First-principles data

| Compound | System | Method | C-H bond length in the transition state (breaking bond) [Å] | abs(ν_imag) at the TS, rigid slab [1/cm] | Bader charge on the adsorbate in the transition state (net) [e] | Change in forward activation energy on including zero-point energy [eV] |
|---|---|---|---|---|---|---|
| CH₃CH(CH₃)OH(a) → CH₃CH(CH₂)OH(a) + H(a) on Ru(0001) precovered with 2.9 trimethylenemethane/nm² | 1.02 nm² cell, tmm: trimethylenemethane | rev-vdW-DF2 | 1.51 | 942 | -0.16 | -0.14 |